DFT results

- hydroxylated wurtzite ZnO(0001) surface with 5.6 OH per nm² in bridge sites, surface Zn atom (bonded to 3 O, and to N of the adsorbate; 1.1 Å below the adsorbate-free surface's top heavy atom) beside the adsorbed product of the step O-H* + Ga(NMe2)3 → O-Ga(NMe2)2* + HNMe2, at a coverage of 0.92/nm²: PBEsol ΔSCF on r²SCAN+rVV10 geometries (remark: its lab check passed, but had no case like this; the slab has an unscreened polarization field; the slab's own field lowers the top's lines by roughly 0.2 eV against the substrate's; the product may have lower forms; less sure, as electrons probably drifted into a level that the hole pulls down) ΔBE(Zn 2p3/2) vs. the substrate peak 0.19 eV